Relaxed structures from a DFT study of these cases:
- a Ga vacancy with added H near the interface of amorphous HfO2 on amorphous InGaZnO4
- a Ga vacancy near the interface of amorphous HfO2 on amorphous InGaZnO4

They can include metastable forms and reference structures, such as a clean host or a free molecule. Learned potentials proposed many of the starting structures, and made any amorphous part.

A periodic cell (Ga19HHf40In20O160Zn20, charge -2), relaxed in HSE06:
260
Lattice="11 0 0 0 11 0 0 0 26.3517" pbc="T T T"
O 7.967 1.058 0.046
O 6.112 8.394 0.08
In 1.77 9.315 0.23
O 4.415 5.719 0.428
O 5.249 0.075 0.476
Ga 0.889 4.322 0.71
O 3.48 8.273 0.665
In 9.636 2.086 0.928
O 10.413 5.58 0.853
Zn 5.286 2.014 1.024
O 0.238 7.954 1.125
O 7.7 9.765 1.5
Zn 7.025 7.462 1.562
O 7.226 5.383 1.696
In 4.898 9.55 1.807
O 0.803 10.269 1.847
In 1.932 1.018 1.923
In 9.746 9.536 1.867
O 0.801 2.821 1.982
O 1.883 5.362 1.954
Zn 7.332 0.577 2.06
O 3.691 2.13 2.204
Ga 9.045 5.475 2.204
In 3.684 6.591 2.195
O 8.822 7.419 2.296
O 6.671 2.384 2.396
Ga 0.696 6.753 2.461
O 9.336 0.789 2.632
O 9.277 3.625 2.633
O 5.412 7.727 2.752
O 3.26 10.425 2.812
Zn 2.993 3.767 2.874
Zn 6.266 4.181 2.973
O 2.03 7.807 3.112
O 4.546 4.871 3.447
O 5.896 10.817 3.37
O 10.504 5.895 3.605
Ga 1.692 9.601 3.565
Zn 4.289 0.907 3.718
In 0.141 3.821 3.797
Zn 8.204 2.429 3.905
O 10.352 9.249 3.914
O 1.261 0.584 4.083
O 2.033 4.025 4.545
O 7.717 5.95 4.548
In 9.156 7.564 4.508
In 10.23 0.324 4.595
In 5.858 7.163 4.721
Ga 6.871 10.361 4.833
O 3.756 6.847 4.905
O 7.332 8.633 4.938
O 6.783 3.286 5.029
O 8.198 0.666 5.195
O 10.203 2.596 5.157
O 3.773 1.696 5.385
O 2.149 9.432 5.41
In 3.68 4.848 5.514
Ga 7.296 4.795 5.937
In 2.064 0.581 6.088
Zn 5.454 2.147 6.1
Ga 3.079 8.014 6.111
O 5.978 0.091 6.273
O 5.69 5.639 6.295
O 9.954 7.431 6.441
O 0.013 10.695 6.455
O 4.801 8.502 6.706
Zn 0.428 8.733 6.732
Ga 10.632 2.97 6.926
Ga 7.731 0.901 7.095
O 0.114 4.693 7.298
O 1.854 7.345 7.269
O 8.366 4.811 7.429
O 1.028 1.88 7.54
O 3.349 4.438 7.498
Ga 9.801 6.002 7.55
Ga 4.916 10.159 7.501
O 6.524 2.217 7.72
Zn 5.672 7.018 7.707
O 3.178 10.753 7.743
O 9.214 2.087 7.765
O 8.504 10.424 7.858
Zn 1.776 5.539 8.01
In 10.367 0.254 8.408
O 7.25 7.302 8.721
O 0.644 9.447 8.723
O 5.92 10.5 8.944
Zn 2.144 2.27 9.025
In 7.837 3.344 9.037
O 4.537 6.444 9.13
Ga 4.287 4.56 9.196
O 10.37 6.5 9.275
In 7.636 9.228 9.298
Ga 2.372 10.021 9.302
Zn 5.471 1.383 9.507
O 3.952 2.746 9.56
Ga 10.99 8.183 9.929
O 3.72 8.952 9.927
O 6.152 4.513 9.964
O 2.407 5.44 9.971
O 1.883 0.487 10.228
O 9.734 0.704 10.3
Ga 3.24 7.155 10.411
O 7.066 1.963 10.464
O 9.39 8.81 10.496
O 9.096 3.903 10.631
In 6.355 6.639 10.579
O 1.355 2.855 10.763
Ga 9.657 5.632 10.777
O 1.518 8.002 10.932
O 6.489 8.838 11.044
O 4.644 0.595 11.106
Ga 4.887 9.798 11.223
Zn 0.333 1.101 11.254
Ga 1.692 4.509 11.469
In 3.199 1.905 11.625
O 8.217 6.408 11.591
In 8.136 0.621 11.719
O 4.541 6.663 11.71
Zn 6.67 3.453 11.766
O 0.073 5.278 11.915
O 3.34 3.988 12.219
In 8.9 8.319 12.526
In 9.705 3.364 12.71
O 9.387 10.314 12.836
Zn 1.454 8.214 12.874
O 4.157 9.342 12.859
O 10.774 1.668 12.961
O 7.877 2.299 12.986
Ga 4.195 5.409 13.022
O 6.62 10.925 13.112
O 6.063 4.634 13.201
O 10.666 7.552 13.322
O 2.483 1.101 13.397
O 2.37 6.509 13.423
O 0.966 3.925 13.811
Zn 7.544 6.001 13.802
O 7.367 7.876 13.766
Zn 5.894 9.054 13.755
H 9.235 10.559 13.765
O 9.269 4.918 13.975
Zn 3.217 10.424 14.116
Hf 0.347 5.822 14.158
Hf 1.104 2.067 14.517
Hf 6.885 1.178 14.643
O 1.937 8.87 14.722
O 4.392 5.613 14.873
O 5.081 2.283 15.094
O 8.45 0.182 15.347
Hf 3.214 7.284 15.289
Hf 5.81 4.193 15.431
O 4.9 8.423 15.44
O 10.27 2.693 15.536
O 7.547 2.973 15.565
O 0.456 0.35 15.679
O 7.255 5.541 15.843
O 1.726 5.91 15.795
O 10.262 6.024 15.944
O 5.804 10.959 15.934
O 2.414 2.566 16.07
Hf 9.07 4.345 16.072
O 3.11 10.807 16.054
Hf 9.728 1.018 16.492
Hf 4.324 1.246 16.655
Hf 1.351 9.761 16.652
O 7.587 7.949 16.916
Hf 6.001 9.175 17.023
O 2.51 7.946 17.171
O 10.844 8.287 17.166
O 5.391 4.321 17.369
Hf 0.657 6.442 17.395
O 10.997 4.197 17.514
Hf 1.826 3.337 17.784
O 10.162 10.566 17.899
O 8.378 4.646 17.953
Hf 6.784 6.127 18.003
O 5.18 7.553 18.025
O 5.846 1.551 18.087
O 9.278 2.008 18.244
Hf 9.02 8.71 18.157
O 3.471 2.248 18.421
O 7.492 10.102 18.368
O 2.096 10.299 18.408
O 2.189 5.22 18.58
O 4.856 10.107 18.569
O 0.953 1.942 18.9
Hf 3.525 8.543 19.018
Hf 5.296 3.283 19.18
Hf 9.858 3.828 19.203
O 8.128 7.137 19.194
O 10.629 6.035 19.26
Hf 9.844 0.581 19.646
Hf 6.299 0.293 19.704
O 5.859 5.313 19.677
O 1.67 7.78 19.712
Hf 2.581 0.782 19.799
O 9.991 8.759 20.013
O 6.881 2.534 20.228
Hf 1.417 5.799 20.376
O 4.592 1.261 20.467
O 8.696 4.792 20.508
O 0.534 0.147 20.709
O 8.22 0.065 20.708
O 0.504 4.05 20.7
O 4.281 7.63 20.684
O 2.984 9.912 20.667
O 9.716 2.302 20.757
O 4.188 3.838 20.798
Hf 9.287 6.709 20.845
Hf 0.785 9.085 21.074
O 2.309 1.992 21.467
Hf 4.733 5.729 21.534
O 6.048 9.95 21.469
Hf 7.64 3.595 21.752
O 0.193 6.986 21.757
Hf 0.419 2.329 21.884
O 7.953 7.812 21.865
O 2.599 5.921 21.981
Hf 4.195 2.339 22.328
O 6.548 5.227 22.268
Hf 4.23 9.212 22.265
Hf 7.95 9.767 22.328
O 2.111 8.658 22.623
O 10.13 9.527 22.573
O 4.075 0.217 22.868
O 6.246 2.457 22.907
O 8.953 5.572 22.858
O 5.14 7.399 23.101
O 8.827 2.862 23.245
O 4.205 4.283 23.211
Hf 1.583 6.926 23.436
O 0.613 0.852 23.461
O 0.48 3.439 23.543
Hf 7.283 6.724 23.558
O 8.559 0.128 23.954
O 7.321 8.789 24.079
O 3.316 2.121 24.322
Hf 9.721 4.432 24.354
Hf 10.435 10.422 24.361
Hf 7.404 1.983 24.549
O 4.012 9.263 24.516
O 6.173 0.328 24.588
O 0.132 6.027 24.594
O 2.995 6.325 24.702
Hf 4.178 0.239 24.878
O 5.935 5.845 24.888
O 0.656 8.642 24.899
Hf 1.246 2.05 25.005
Hf 4.021 4.34 25.163
O 8.541 6.393 25.238
Hf 4.619 7.409 25.312
O 8.222 3.647 25.532
O 5.571 3.09 25.786
Hf 7.319 10.017 25.767
O 10.866 0.769 25.932
O 10.748 3.296 25.934
Hf 10.201 7.288 25.852
O 9.347 9.261 25.878
O 2.268 3.696 25.995
O 2.434 0.375 26.122
Zn 6.813 4.772 26.265

A periodic cell (Ga19Hf40In20O160Zn20, charge +2, net moment 1 μB), relaxed in r2SCAN:
259
Lattice="11 0 0 0 11 0 0 0 26.3517" pbc="T T T"
O 8.01 1.195 0.026
O 6.116 8.505 0.141
In 1.756 9.404 0.296
O 4.427 5.837 0.391
O 5.277 0.214 0.474
Ga 0.798 4.426 0.684
O 10.282 5.633 0.737
O 3.481 8.359 0.679
In 9.677 2.127 0.984
Zn 5.261 2.164 1.041
O 0.179 7.985 1.19
O 7.694 9.908 1.508
Zn 6.925 7.499 1.616
O 7.151 5.458 1.661
In 4.925 9.679 1.822
In 1.9 1.114 1.903
O 0.703 2.882 1.932
O 0.778 10.321 1.921
O 1.784 5.46 1.952
In 9.7 9.542 1.959
Zn 7.325 0.711 2.077
Ga 8.991 5.557 2.125
O 3.642 2.271 2.207
In 3.65 6.641 2.163
O 6.631 2.486 2.41
O 8.682 7.458 2.41
O 9.206 3.729 2.608
Ga 0.676 6.873 2.595
O 9.301 0.901 2.736
O 5.307 7.829 2.81
O 3.27 10.595 2.754
Zn 2.924 3.902 2.86
Zn 6.202 4.261 2.985
O 2.076 7.862 3.216
O 5.858 10.966 3.389
O 4.491 4.957 3.454
O 10.417 5.978 3.63
Ga 1.809 9.709 3.582
Zn 4.281 1.11 3.727
In 0.036 3.878 3.765
Zn 8.212 2.499 3.942
O 10.232 9.245 4.003
O 1.237 0.616 4.141
O 1.914 4.057 4.518
In 9.008 7.565 4.617
In 10.211 0.304 4.669
In 5.678 7.3 4.791
Ga 6.797 10.43 4.847
O 7.357 6.034 4.926
O 7.222 8.702 4.956
O 6.768 3.265 5.068
O 10.108 2.678 5.16
O 8.172 0.647 5.272
O 3.749 6.619 5.25
O 2.497 9.56 5.322
O 3.751 1.969 5.43
In 3.555 4.55 5.646
In 2.085 0.579 6.11
Zn 5.497 2.107 6.15
Ga 2.949 7.997 6.142
Ga 7.099 4.69 6.171
O 5.835 0.063 6.304
O 0.064 10.568 6.548
O 9.744 7.439 6.586
O 4.749 8.39 6.769
Ga 10.615 3.108 6.903
O 5.425 4.955 6.999
Zn 0.173 8.67 7.046
Ga 7.793 0.914 7.116
O 1.014 1.943 7.396
O 1.715 7.484 7.362
Ga 4.777 10.101 7.473
O 8.271 4.772 7.581
O 10.955 4.799 7.568
O 9.249 2.102 7.699
O 2.975 4.4 7.684
Zn 5.47 6.893 7.744
O 6.56 2.148 7.774
Ga 9.568 6.082 7.783
O 3.027 10.591 7.799
O 8.47 10.484 8.028
Zn 1.601 5.721 8.236
In 10.445 0.355 8.41
Zn 2.24 2.774 8.619
O 7.097 7.239 8.694
Ga 4.674 4.328 8.781
In 8.015 3.228 9.093
O 0.387 9.377 9.066
O 5.633 10.297 9.053
O 4.126 2.613 9.319
O 4.467 6.196 9.3
In 7.407 9.192 9.265
Ga 2.194 9.909 9.357
Zn 5.599 1.25 9.516
O 9.898 6.789 9.521
O 6.247 4.359 9.976
O 10.014 1.172 10.193
O 1.857 5.811 10.222
O 3.362 8.717 10.157
O 1.435 2.922 10.345
O 1.973 0.357 10.371
O 7.244 1.774 10.415
Ga 10.482 8.453 10.424
In 6.28 6.43 10.536
Ga 3.246 6.911 10.552
O 8.876 9.37 10.798
O 8.903 3.995 10.872
Ga 9.447 5.736 10.986
O 6.152 8.569 11.078
Ga 4.689 9.771 11.207
O 4.835 0.592 11.255
In 3.221 1.857 11.305
Zn 0.534 1.218 11.357
Ga 1.406 4.382 11.463
In 8.6 0.559 11.553
Zn 6.78 3.212 11.709
O 7.962 6.546 11.806
O 4.391 6.447 12.034
O 0.256 8.013 11.958
O 3.157 3.867 12.143
O 10.9 5.422 12.095
In 7.693 8.591 12.63
O 0.61 3.09 12.767
O 3.953 9.346 12.829
O 10.401 0.649 12.91
In 9.595 3.355 12.893
O 7.298 10.606 12.898
O 7.919 2.139 13.017
O 2.417 1.04 13.128
Ga 4.309 4.864 13.071
O 6.092 4.237 13.251
Zn 4.592 7.75 13.536
Hf 10.754 6.913 13.618
O 9.049 5.106 13.904
Zn 7.28 5.892 13.876
O 9.372 8.331 13.86
Zn 10.152 10.097 13.992
Zn 2.89 10.349 13.964
O 1.68 5.67 14.244
O 6.518 7.659 14.156
Hf 1.15 1.936 14.339
Hf 7.099 0.832 14.508
O 1.224 7.963 14.64
O 1.002 9.392 14.623
O 4.43 5.062 14.894
O 10.278 2.814 15.123
O 5.309 1.793 15.196
O 8.676 10.934 15.343
O 4.223 7.679 15.406
Hf 5.898 3.692 15.516
O 1.936 5.712 15.541
O 5.965 10.394 15.51
O 2.268 2.865 15.621
O 0.392 0.576 15.663
O 10.382 6.206 15.689
O 7.788 2.527 15.759
Hf 9.352 4.494 15.892
O 7.248 5.21 15.936
O 2.96 10.754 15.87
Hf 5.939 8.487 16.146
Hf 9.593 1.31 16.415
Hf 3.857 6.095 16.605
Hf 4.647 0.452 16.744
Hf 1.139 9.981 16.741
O 7.738 8.029 16.894
O 4.732 4.037 17.157
O 0.248 4.22 17.23
Hf 0.661 6.5 17.212
O 10.855 8.367 17.207
O 2.466 7.679 17.316
Hf 2.153 3.323 17.498
O 5.412 6.927 17.534
O 4.894 9.602 17.732
O 10.396 10.755 17.742
O 8.884 4.802 17.805
Hf 7.306 6.06 17.977
O 5.987 1.298 18.107
O 3.542 1.873 18.109
O 2.43 5.287 18.144
Hf 9.09 8.934 18.144
O 9.428 2.114 18.247
O 2.251 10.347 18.361
O 8.023 10.567 18.693
O 1.147 2.232 18.846
Hf 3.446 8.604 18.908
Hf 5.346 3.119 19.065
Hf 10.315 3.838 19.104
O 6.356 4.845 19.144
O 10.923 6.122 19.121
O 8.394 7.266 19.201
Hf 9.851 0.568 19.632
Hf 2.671 0.88 19.736
O 1.61 8.096 19.777
Hf 6.62 0.464 19.946
O 3.855 6.872 20.027
O 10.009 9.229 19.988
O 7.019 2.481 20.195
Hf 1.756 6.077 20.22
O 8.949 4.747 20.344
O 4.698 1.383 20.401
O 3.493 9.96 20.495
O 0.714 0.24 20.604
O 0.791 4.257 20.64
O 9.978 2.363 20.666
O 4.338 3.924 20.665
Hf 9.454 6.621 20.85
O 8.379 0.334 21.072
Hf 0.688 9.261 21.151
O 2.444 2.064 21.439
O 6.184 10.005 21.432
Hf 7.766 3.702 21.645
Hf 4.605 5.759 21.657
O 0.26 7.1 21.69
Hf 0.576 2.53 21.846
O 8.165 7.851 21.84
O 6.574 5.335 22.03
O 2.544 5.969 22.07
Hf 4.288 2.448 22.301
Hf 4.312 9.468 22.326
Hf 8.081 9.795 22.387
O 2.224 8.836 22.552
O 8.96 5.543 22.71
O 5.107 7.532 22.744
O 10.216 9.558 22.658
O 6.333 2.588 22.844
O 4.194 0.391 22.881
O 8.94 2.918 23.147
O 4.215 4.368 23.178
O 0.642 0.966 23.448
Hf 7.303 6.789 23.43
Hf 1.595 7.105 23.431
O 0.562 3.581 23.536
O 8.62 0.157 24.016
O 7.235 8.844 24.048
O 3.334 2.248 24.324
Hf 9.744 4.525 24.317
Hf 10.511 10.531 24.432
Hf 7.522 2.052 24.454
O 0.151 6.147 24.537
O 4.112 9.41 24.523
O 6.223 0.459 24.581
O 3.03 6.49 24.664
O 5.909 6.031 24.777
Hf 4.228 0.405 24.947
O 0.71 8.74 24.926
Hf 1.263 2.159 24.988
O 8.576 6.505 25.061
Hf 3.955 4.46 25.166
O 8.127 3.813 25.352
Hf 4.636 7.556 25.35
O 5.473 3.267 25.827
Hf 10.2 7.372 25.82
Hf 7.351 10.128 25.772
O 10.691 3.353 25.88
O 9.349 9.322 25.881
O 10.938 0.832 25.98
O 2.223 3.836 26.002
O 2.469 0.465 26.139
Zn 6.735 4.871 26.204

A periodic cell (Ga19Hf40In20O160Zn20, net moment 1 μB), relaxed in r2SCAN:
259
Lattice="11 0 0 0 11 0 0 0 26.3517" pbc="T T T"
O 7.971 1.116 0.027
O 6.027 8.479 0.111
In 1.657 9.422 0.294
O 4.32 5.798 0.357
O 5.165 0.212 0.468
O 3.386 8.376 0.641
Ga 0.773 4.361 0.729
O 10.272 5.601 0.781
In 9.631 2.072 1.001
Zn 5.136 2.126 1.077
O 0.107 7.983 1.22
O 7.663 9.85 1.483
O 7.123 5.467 1.65
Zn 6.846 7.488 1.603
In 4.827 9.685 1.804
Zn 7.247 0.689 2
In 1.884 1.117 2.003
O 0.621 2.818 1.959
O 1.731 5.431 1.975
In 9.65 9.521 1.978
O 0.724 10.333 1.955
Ga 8.947 5.552 2.146
In 3.551 6.673 2.068
O 6.64 2.544 2.255
O 3.616 2.276 2.351
O 8.611 7.457 2.417
O 9.161 3.719 2.605
Ga 0.607 6.836 2.618
O 9.178 0.913 2.794
O 5.207 7.85 2.766
O 3.225 10.591 2.848
Zn 6.142 4.256 2.949
Zn 2.981 3.965 2.98
O 2.001 7.858 3.206
O 5.865 0.005 3.272
O 4.509 5.133 3.352
O 10.33 5.953 3.635
Ga 1.748 9.689 3.633
Zn 8.12 2.459 3.829
In 10.941 3.843 3.796
Zn 4.242 1.049 3.889
O 10.097 9.271 4.027
O 1.175 0.587 4.206
O 1.814 4.041 4.503
In 8.812 7.608 4.594
In 5.428 7.115 4.701
In 10.124 0.276 4.755
O 7.206 5.981 4.84
Ga 6.634 10.381 4.815
O 6.674 3.18 4.943
O 6.964 8.626 4.96
O 10.031 2.528 5.146
O 3.496 6.478 5.314
O 8.054 0.446 5.437
O 2.38 9.503 5.376
O 3.628 2.183 5.538
O 5.211 0.048 5.809
In 3.268 4.438 5.884
Zn 5.45 2.052 6.146
Ga 6.965 4.605 6.053
In 2.015 0.556 6.178
Ga 2.785 7.913 6.196
O 9.619 7.522 6.5
O 4.626 8.277 6.721
O 0.023 10.651 6.688
Ga 10.586 3.065 6.843
O 5.316 4.892 6.937
O 10.983 4.815 7.038
Zn 10.978 8.748 7.233
Ga 7.974 0.881 7.253
Ga 4.702 10.037 7.259
O 8.223 4.704 7.367
O 1.009 1.991 7.5
Ga 9.544 5.987 7.484
O 1.573 7.62 7.497
O 6.636 2.082 7.645
Zn 5.563 6.893 7.673
O 3.033 10.591 7.816
O 9.313 2.15 7.852
O 2.79 4.566 7.907
O 8.713 10.566 8.269
Zn 1.244 5.88 8.363
O 5.986 10.407 8.453
O 7.186 7.217 8.636
In 10.618 0.554 8.684
Zn 2.186 2.859 8.743
Ga 4.633 4.374 8.754
O 4.148 2.573 9.072
In 7.951 3.394 9.079
O 10.283 6.458 9.076
O 4.52 6.287 9.208
In 7.474 9.169 9.2
Zn 5.617 1.198 9.262
O 0.377 9.539 9.303
Ga 2.217 9.993 9.378
O 6.226 4.43 9.832
O 1.896 0.561 10.228
O 3.342 8.806 10.218
O 7.133 1.883 10.349
O 1.892 5.978 10.294
O 10.081 1.377 10.533
In 6.356 6.439 10.508
Ga 3.352 6.991 10.452
O 1.689 3.071 10.614
O 9.05 4.269 10.604
Ga 9.711 6.062 10.768
O 4.861 0.359 10.903
O 8.782 9.567 10.852
O 6.193 8.649 10.974
Ga 10.637 9.188 11.015
In 3.391 1.77 11.153
In 8.381 0.635 11.416
Ga 4.672 9.646 11.367
Ga 1.516 4.634 11.476
O 8.086 6.644 11.644
O 10.629 7.509 11.643
Zn 0.628 1.111 11.713
Zn 6.447 3.079 11.811
O 4.477 6.471 11.886
O 4.54 3.257 11.951
O 10.905 5.157 12.148
O 0.114 10.341 12.338
In 9.619 3.503 12.507
In 7.848 8.667 12.619
Ga 4.282 4.868 12.818
O 8.045 2.228 12.918
O 3.94 9.315 12.983
O 2.445 4.402 13.08
O 7.605 10.697 13.134
O 2.776 1.135 13.209
O 0.31 2.462 13.175
O 6.196 4.519 13.295
O 1.753 6.989 13.27
Zn 7.414 5.999 13.63
Zn 4.746 7.712 13.649
Hf 10.639 6.687 13.668
O 9.12 5.112 13.915
O 6.631 7.681 13.914
O 9.566 8.306 13.936
Hf 2.082 2.678 14.129
Zn 10.608 9.961 14.143
Zn 3.022 10.402 14.257
O 1.486 7.494 14.475
O 4.317 5.622 14.639
Hf 7.787 0.984 14.674
O 6.227 2.279 15.204
O 1.265 10.142 15.207
O 9.56 0.215 15.258
Hf 5.614 4.182 15.281
O 9.033 2.658 15.566
O 3.722 2.894 15.557
O 4.404 8.068 15.557
O 10.503 6.068 15.698
O 1.167 2.24 15.9
O 7.172 5.338 15.861
O 6.588 10.848 15.901
Hf 9.117 4.598 16.01
O 4.013 10.68 15.975
O 2.071 5.193 16.204
Hf 4.908 1.325 16.479
Hf 3.712 6.422 16.48
Hf 10.409 1.495 16.586
Hf 5.645 9.211 16.644
O 7.287 8.041 17.039
Hf 1.123 9.504 17.028
O 5.007 4.766 17.194
O 10.884 4.114 17.318
O 2.223 7.694 17.255
O 10.619 8.116 17.273
Hf 2.091 3.415 17.368
Hf 0.62 6.25 17.359
O 10.65 10.759 17.713
O 8.404 4.741 17.907
Hf 6.804 6.112 18.005
O 4.85 7.366 17.96
O 6.056 1.627 18.09
O 3.614 2.262 18.125
O 9.375 1.976 18.234
Hf 8.883 8.715 18.19
O 2.392 10.329 18.298
O 5.193 9.952 18.532
O 8.005 10.464 18.588
O 1.125 2.184 18.688
O 2.166 5.14 18.669
Hf 3.552 8.618 19.146
Hf 5.272 3.289 19.211
Hf 9.981 3.754 19.197
O 10.635 6.008 19.208
O 8.126 7.163 19.234
Hf 9.704 0.42 19.588
O 5.912 5.255 19.589
Hf 2.597 0.931 19.651
Hf 6.382 0.313 19.771
O 1.674 7.89 19.789
O 9.991 9.114 19.903
O 4.589 1.371 20.336
O 6.852 2.57 20.257
O 8.7 4.697 20.429
Hf 1.388 5.819 20.393
O 0.588 0.209 20.552
O 3.091 10.046 20.644
O 9.797 2.201 20.658
O 4.308 7.667 20.716
O 4.167 3.894 20.785
O 0.435 4.097 20.782
O 8.16 0.223 20.939
Hf 9.256 6.572 20.902
Hf 0.738 9.208 21.093
O 2.303 2.035 21.398
O 6.033 9.965 21.451
Hf 4.661 5.775 21.607
O 0.109 7.038 21.72
Hf 7.615 3.633 21.778
Hf 0.401 2.284 21.879
O 8.013 7.818 21.864
O 2.555 6.001 21.994
O 6.507 5.285 22.226
Hf 4.152 2.396 22.337
Hf 4.209 9.321 22.302
Hf 7.942 9.78 22.364
O 2.083 8.758 22.607
O 10.137 9.566 22.557
O 8.901 5.508 22.78
O 4.109 0.326 22.856
O 6.209 2.519 22.918
O 5.081 7.443 23.112
O 8.864 2.817 23.177
O 4.153 4.35 23.204
Hf 1.522 7.026 23.445
O 0.618 0.84 23.456
O 0.464 3.431 23.542
Hf 7.242 6.757 23.563
O 8.549 0.118 23.978
O 7.23 8.808 24.075
O 3.245 2.189 24.303
Hf 9.709 4.428 24.329
Hf 10.426 10.428 24.383
Hf 7.431 1.973 24.504
O 3.991 9.366 24.5
O 6.158 0.36 24.588
O 0.088 6.053 24.552
O 2.93 6.417 24.675
Hf 4.154 0.333 24.911
O 5.906 5.919 24.891
O 0.642 8.657 24.921
Hf 1.196 2.079 25.02
Hf 3.912 4.4 25.175
O 8.525 6.468 25.152
Hf 4.579 7.484 25.284
O 8.097 3.73 25.379
O 5.419 3.173 25.821
Hf 10.168 7.307 25.849
Hf 7.31 10.046 25.771
O 10.84 0.749 25.942
O 10.651 3.301 25.919
O 9.303 9.257 25.851
O 2.175 3.744 26.026
O 2.401 0.463 26.166
Zn 6.705 4.752 26.264
